First-principles data

When α-zinc pyrovanadate is calculated with r²SCAN, the r2SCAN-calculated ε_inf is 4.25.
We ran r²SCAN on CoZn3 (space group I4/mmm) and found that its formation enthalpy is -0.03 eV/atom.
We ran r²SCAN on MnCo6Al5 (space group P-3m1) and found that its V/N is 11.4 Å^3/atom.
We ran r²SCAN on Ho2Ti2O7 (space group Fd-3m) and found that its formation enthalpy is -3.67 eV/atom.
We ran derived from HSE06, and from the study of self-trapping (r2SCAN, with the carrier's self-interaction removed), with any spin-orbit correction on karrooite (magnesium dititanate) (space group Cmcm) and found that its calculated band gap (including any spin-orbit correction) minus the self-trapped hole level depth is 2.43 eV.
When Co36O37 (space group Cm) is calculated with r2SCAN+U, the V/N is 12.0 Å^3/atom.
When MgZrN2 (space group R-3m) is calculated with r2SCAN+rVV10, the magnetic moment per atom is 0.00 Bohr magnetons per atom.
We ran r²SCAN on a V_O⁰ center in Sr4Cu2O7 (space group C2/m) (O-rich) and found that its E_form is 0.23 eV.
We ran r²SCAN on pyrochlore yttrium dititanate (space group Fd-3m) and found that its ρ is 4.98 g/cc and its cohesive energy per atom is 7.05 eV/atom. Experimentally, it has a density of 5030 kg/m³, or 5.03 g/cm³.
We ran HSE06 on Li16Mn7MoTe8O48 (space group R3) and found that its calculated energy gap is 0.14 eV.
We ran HSE06 on CaCrF4 (space group I4/mcm) and found that its calculated energy gap is 4.44 eV.
When the (110) face of Al2BiSb (space group I-42d) (sites: 1) is calculated with the study of adsorption in the RPA (on RPBE's orbitals and r2SCAN's structures), the RPA adsorption energy of S is -0.62 eV.
When CaHoV2O6 (space group Pc) is calculated with r2SCAN+U, the formation enthalpy is -3.14 eV/atom.
When Ba2CdTe3 (space group Pnma) is calculated with r2SCAN+rVV10, the bulk modulus B_0 is 33 GPa.
We ran r²SCAN on Ga2Ge2O7 (space group C2/c) and found that its modulus of rigidity is 55 GPa and its modulus of elasticity is 141 GPa.
We ran r²SCAN on Ac4InTe3 (space group Cmmm) and found that its ρ is 7.50 g/cc, its energy relative to competing phases is 21 meV per atom, its cohesive energy per atom is 4.41 eV/atom and its density of states at the Fermi level is 0.48 per eV per atom.
When the (10-1) face of Tl2ThSe3 (space group P21/m) is calculated with r2SCAN+rVV10, the surface energy per unit area is 0.25 J m-2.
We ran r²SCAN on the (10-12) face of Sc2AsS (space group P63/mmc) and found that its surface energy per unit area is 1.11 J m-2.
We ran HSEsol on Ag8MnAl7Te16 (space group I-4) and found that its largest atomic magnetic moment is 4.37 μ_B and its magnetisation μ_0M is 0.05 T.
When HfAu4 (space group Pnma) is calculated with r²SCAN, the elongation of the Wulff shape is 1.01, the flatness of the equilibrium crystal shape is 1.02, the proportion of the equilibrium particle surface occupied by the dominant facet type is 18 %, the weighted surface energy of the Wulff shape is 1.30 J m-2, the formation energy E_f of 5 nm NPs is -0.249 eV/atom and the sphericity of the Wulff shape is 0.94.
We ran r²SCAN on the (100) face of YPd4Si2 (space group P42/mnm) and found that its surface energy per unit area is 1.66 J m-2.
We ran HSE06 on KZn2GaTe4 (space group I-42m) and found that its formation enthalpy is -0.58 eV/atom.
We ran r2SCAN+rVV10 on LaRhZn (space group Pnma) and found that its ρ is 8.39 g/cc, its energy relative to competing phases is -23 meV per atom, its cohesive energy per atom is 4.60 eV/atom and its density of states at the Fermi level is 0.51 per eV per atom.
When the (001) face of matlockite-type strontium fluorochloride (space group P4/nmm) (atoms: as cut) is calculated with band alignment in G0W0 (on r2SCAN's bands), the ionization energy (G0W0) is 9.86 eV and the electron affinity from one-shot GW is 0.62 eV.
When Rh3SbTe (space group Cmcm) (temperature: 300) is calculated with PET-OMat, anharmonic (SCPH), on a structure that the potential relaxed and DFT didn't, the lowest static mode wavenumber in the superlattice at 300 K from SCPH using a machine-learned force field is 12 cm-1, the lowest cell-doubling ω_static (SCPH, 300 K, MLIP) is 12 cm-1, the anharmonicity measure σ including zero-point motion at 300 K from SCPH with a machine-learned potential is 0.26, the vibrational free energy at 300 K from SCPH with a machine-learned potential is -37.4 meV per atom, the onset temperature of phonon stability (SCPH, ML potential) is 60 K and the lattice anharmonicity σ at 300 K (SCPH with a machine-learned force field, zero-point effects omitted) is 0.25.
When TiV2O4 (space group Cmmm) is calculated with r2SCAN+U, the bulk modulus B_0 is 127 GPa.
We ran r²SCAN on the (10-12) face of Sc5Pb3 (space group P63/mcm) and found that its electron work function is 3.81 eV.
When LaBiOSe2 (space group P4/nmm) is calculated with HSE06, the calculated energy gap is 1.07 eV.
When CuV2O6 (space group P-1) (element: Cu) is calculated with PBEsol+U+V, the average linear-response Hubbard U is 10.05 eV, the metal–ligand Hubbard ⟨V⟩ (LR) is 1.52 eV and the fraction of d character at the top of the valence band in PBEsol+U+V is 5 %.
We ran HSE06 on CaAg2O4 (space group I41/a) and found that its calculated energy gap is 2.48 eV.
We ran r²SCAN on titanium arsenide (space group P63/mmc) and found that its ρ is 5.90 g/cc, its energy relative to competing phases is -156 meV per atom, its cohesive energy per atom is 4.84 eV/atom and its density of states at the Fermi level is 0.47 per eV per atom.
When Ti4CN2 (space group Cmcm) is calculated with r²SCAN, the bulk modulus B_0 is 250 GPa.